First-principles data

Ru2Rh (space group C2/c); LDA; unit cell dimension a: 8.023 Å; unit-cell parameter b: 4.635 Å; lattice parameter c: 5.018 Å; crystallographic density D_x: 12.86 g/cc; average nearest-neighbor distance ⟨d_NN⟩: 2.617 Å; ∠(a, c) of the conventional cell: 122.4 °
ZrV2Nb2N5 (space group Imm2); MACE-MPA-0 (machine-learned potential); E_f: -1.10 eV per atom